First-principles data

r2SCAN+rVV10 run on GeSe2F5 (C2/m), (20-1)-oriented surface, top layer F, then F and Se finished: out-of-plane displacement of outer fluorine atoms (positive away from the slab centre) = 0.00 Å
r²SCAN run on Zr2Se (Pnnm), (010)-oriented surface, top layer Se (out of ZrSe), then Zr, Zr (out of ZrSe), Se, Zr, Zr2Se, Zr, Zr, Zr2Se, Zr, Se, ZrSe, Zr, Zr, ZrSe and Se finished: out-of-plane displacement of outer selenium atoms (positive away from the slab centre) = -0.12 Å
r2SCAN with HSE06 band edges run on Li2PdO2 (Immm), nitrogen substituting for oxygen finished: unpaired electron count at charge +1 = 0.00, unpaired electron count at charge 0 = 1, unpaired electron count at charge -1 = 0.00
r²SCAN run on Sr2BiIrO6 (P2_1/c), (010)-oriented surface, top layer O, then O and Sr finished: E_surf = 0.77 J/m^2
r2SCAN with HSE06 band edges run on Zn3TeS2 (Cc), fluorine substituting for tellurium finished: charge-state transition level (1+/1-) referenced to the VBM = 1.84 eV, charge-state transition level (1+/1-) under the CBM = 0.73 eV
r2SCAN with HSE06 band edges run on Cu2CdSiSeS3 (Cm), hydrogen interstitial (remark: further charges may be stable) finished: charge-state transition level (1+/1-) referenced to the VBM = 1.14 eV, charge-state transition level (1+/1-) under the CBM = 0.95 eV
r2SCAN+rVV10 run on C4H14F2N2O10P2U2 (P-1), (10-2)-oriented surface, top layer OF, then 2 H, from the bulk band edges finished: E_vac − E_CBM = 4.51 eV
r2SCAN with HSE06 band edges run on wolframite-type InVO4 (P2/c), indium self-interstitial (remark: further charges may be stable) finished: E_ZPL (hole capture, initial charge +2) = 2.08 eV, dFC (hole capture, initial charge state +2) = 0.45 eV, mean energy of the phonons coupled to hole capture by a centre of charge +2 = 73 meV, HR factor S, lower limit (h⁺ capture, charge state +2) = 6.1, classical energy barrier for hole capture by multiphonon emission at charge +2 = 1.49 eV, PL peak position for radiative hole capture by the +2 charge state = 1.63 eV
HSE06 run on Ba3ZnON2 (P4/mmm), N on O's site finished: charge-state transition level (0/1-) referenced to the VBM = 0.00 eV, charge-state transition level (0/1-) under the CBM = 1.29 eV
HSE06 run on MgSn2O5 (Cmcm), interstitial H finished: charge-state transition level (1+/0) referenced to the VBM = 3.55 eV, charge-state transition level (1+/0) under the CBM = 0.05 eV
r2SCAN+rVV10 with HSE06 band edges run on Ca8AsP3I4 (R-3m), As on P's site, in the growth that favours it most finished: energy of defect formation with the Fermi level at the gap centre = -0.03 eV
r²SCAN run on Ag2NiRhF8 (P2/m), (10-1) surface, ending in 2 F over 2 F and Ag2NiRh finished: E_surf = 0.17 J/m^2
HSE06 run on orthorhombic As2O5, germanium substituting for arsenic, site 4a at 0.12 0.65 0.9 finished: charge-state transition level (1+/0) referenced to the VBM = 0.67 eV, charge-state transition level (1+/0) under the CBM = 3.10 eV, charge-state transition level (0/1-) referenced to the VBM = 1.10 eV, charge-state transition level (0/1-) under the CBM = 2.67 eV
r2SCAN+rVV10 with HSE06 band edges run on orthorhombic GeSe, fluorine substituting for selenium finished: E_ZPL (hole capture, initial charge 0) = 1.01 eV, dFC (hole capture, initial charge state 0) = 0.72 eV, mean energy of the phonons coupled to hole capture by a centre of charge 0 = 10 meV, HR factor S, lower limit (h⁺ capture, charge state 0) = 70.9, classical energy barrier for hole capture by multiphonon emission at charge 0 = 0.03 eV
r2SCAN+rVV10 run on KSmS2 (R-3m), (0001) surface, ending in half a plane of K over S finished: out-of-plane displacement of outer potassium atoms (positive away from the slab centre) = -0.31 Å
r²SCAN run on Sr5Nb4O15 (P-3c1), (01-11)-oriented surface, top layer SrO2 (out of SrO3), then O (out of SrO3) and O, from the bulk band edges finished: ionization potential = 5.53 eV
r²SCAN run on TbIrIn (P-62m), (11-21)-oriented surface, top layer IrIn, then Tb and, on the other side, top layer 2 Ir, then 2 Tb finished: average surface formation energy = 1.20 J/m^2, average tensile surface stress (τ11 + τ22)/2 = 1.3 N/m
r²SCAN run on Ti6Pt7Al16 (Fm-3m), (100) surface, ending in half a plane of Pt over Ti finished: WF = 4.63 eV
r²SCAN run on Zr4CN (I4_1md), (101)-oriented surface, top layer N, then Zr and Zr2N and, on the other side, top layer Zr, then Zr2C, Zr and C finished: average surface formation energy = 2.05 J/m^2, average tensile surface stress (τ11 + τ22)/2 = 1.0 N/m
r2SCAN with HSE06 band edges run on SnB4O7 (Pmn21), Be on B's site, site 4b at 0.25 0.82 0.91 (remark: further charges may be stable) finished: PL band width W(300 K) for electron capture by the 0 state = 0.76 eV
r²SCAN run on Sr3Zn3In (Cmcm), (010)-oriented surface, top layer 2 Sr, then Zn finished: E_surf = 0.59 J/m^2
r²SCAN run on CdZnS2 (I-42d), (110) surface, ending in S over CdZn finished: calculated electronic band gap of the surface = 1.98 eV
r2SCAN+rVV10 run on Cs(NH3)OH (P2_1/c), (011)-oriented surface, top layer H, then 2 H (out of 3 H), H (out of 3 H) and NO finished: E_surf = 0.30 J/m^2
r²SCAN run on double perovskite Sr2MnReO6, (010)-oriented surface, top layer O, then O finished: WF = 4.02 eV